DFT results

DFT-HSE06 run on NO2F (Cc) finished: calculated minimum direct band gap = 6.94 eV
Boltzmann equation in r2SCAN, with O's mass set to 24.3 run on h-MgO (P63/mmc), temperature: 300, mass of: O, mass: 24.3 finished: relative coherence contribution to the lattice thermal conductivity at room temperature (BTE, r2SCAN, one element's mass changed) = 0.27 %, r2SCAN BTE 4ph share of heat-carrying phonon scattering at room temperature with mass substitution on one element = 7.5 %, mean free path above which phonons carry half of the heat at room temperature (Boltzmann transport equation, r²SCAN, altered mass for one element) = 70.9 nm, lattice thermal conductivity along the a axis at room temperature from the Boltzmann transport equation in r2SCAN with the atomic mass of one element changed = 64.16 W/(m K), κl,b (300 K, BTE, r2SCAN, mass substitution on one element) = 64.16 W/(m K), κL along c at room temperature (r2SCAN BTE, mass of one atomic species changed) = 146.09 W/(m K)